Calculated properties

r2SCAN+SOC run on Sr-Cu compound SrCu3 [C2/m], neutral vacant Cu site (site 4 of 4), 36 atoms per supercell finished: electronic density of states near the Fermi level (within about 0.4 eV) = 0.435 states/eV per atom
r2SCAN meta-GGA run on TiW [Pmmn] finished: electronic density of states near the Fermi level (within about 0.4 eV) = 1.121 states/eV per atom